Computed values

bare monoclinic ZrO2(-111), surface Zr atom (bonded to 6 O, and to N of the adsorbate; 0.9 Å below the adsorbate-free surface's top heavy atom; one of 3 alike) beside the adsorbed product of the step Hf(NMe2)4 → Hf(NMe2)3* + NMe2*, coverage 0.75 per nm² / HSE06 ΔSCF on r²SCAN+rVV10 geometries (remark: its lab check passed, but had no case like this; its calibration, in a metal, may not carry over; the product may have lower forms; less sure for a transition metal in a compound) / core-level Zr 3d5/2 binding energy (from the vacuum level of the adsorbate-free surface, calibrated to one measured line): 186.64 eV